transition-state theory on ωB97M-V//r²SCAN+rVV10 run on methylated amorphous SiO2 (a model of SiOCH), with 2.8 Si-CH3 and 1.4 OH per nm², reaction O-H* + Ru(EtCp)(NC4H4) → O-Ru(EtCp)* + pyrrole (Ru(EtCp)(NC4H4) = (ethylcyclopentadienyl)(pyrrolyl)ruthenium), 1.45 nm² cell, gas at 10 Pa (remark: r2SCAN+rVV10 missed its lab check on sticking probabilities; one patch of a glass that a learned potential made; the slab may have a lower form) finished: Arrhenius parameter E_a for the rate constant from the adsorbed state at 250 °C = 1.35 eV, log10 of the first-order rate constant for reaction of the adsorbed species, in s⁻¹, at 250 °C = -0.7, log10 k_r (reverse reaction, k_r in s⁻¹) at 250 °C = 8.9, log10 of the reactive sticking coefficient at 250 °C = -11.9
transition-state theory on optB88-vdW//r²SCAN+rVV10 run on amorphous HfO2 with 6.7 OH per 100 Å² of surface, reaction O-H* + HfCp2Me2 → O-Hf(C5H5)2Me* + CH4 (HfCp2Me2 = bis(cyclopentadienyl)dimethylhafnium) at a full inhibitor layer of trimethoxy(propyl)silane (bound by Si(nPr)(OMe)3 + H* → SiC5H13O2* + CH4O; 2.5 per nm²), 1.19 nm² supercell, gas pressure 10 Pa (remark: not checked against measurements; from a constrained structure, not a true saddle; one patch of a glass that a learned potential made; with estimated vibrations) finished: Arrhenius parameter E_a for the rate constant from the adsorbed state at 250 °C = 3.86 eV, log10 of the first-order rate constant for reaction of the adsorbed species, in s⁻¹, at 250 °C = -25.9, log10 of the reactive sticking coefficient at 250 °C = -36.2
transition-state theory on optB88-vdW//r²SCAN+rVV10 run on Cu2O(100) with 5.6 bridging OH per nm² (a model of copper's native oxide), reaction [C4H9S]* + MoCl5 → Cl* + [C4H9S]MoCl4 at a full inhibitor layer of butanethiol (bound by BuSH + OH* → C4H9S* + H2O; 5.6 per nm²), 1.43 nm² cell, gas at 10 Pa (remark: not checked against measurements; a higher saddle may lie on the way; a surface atom is drawn up, over an unknown barrier; from a constrained structure, not a true saddle; includes a rearrangement of the surface; the adsorbed precursor is ionized, so this holds only at about one per cell; the top may be a constrained point on the way into the layer; with estimated vibrations) finished: Arrhenius parameter E_a for the rate constant from the adsorbed state at 400 °C = 3.09 eV, log10 of the first-order rate constant for reaction of the adsorbed species, in s⁻¹, at 400 °C = -10.3
transition-state theory on optB88-vdW//r²SCAN+rVV10 run on pristine Mo(110), reaction Mo(NMe2)4 → C8H23MoN4* + H* (by C-H scission; Mo(NMe2)4 = tetrakis(dimethylamido)molybdenum) at a full inhibitor layer of butanethiol (bound by BuSH → C4H9S* + ½ H2; 5.9 per nm²), less one molecule per cell,, 1.54 nm² supercell, gas pressure 10 Pa (remark: not checked against measurements; a higher saddle may lie on the way; an unconfirmed saddle; its electronic state is in doubt; with estimated vibrations) finished: Arrhenius parameter E_a for the rate constant from the adsorbed state at 250 °C = 3.49 eV, log10 of the first-order rate constant for reaction of the adsorbed species, in s⁻¹, at 250 °C = -24.2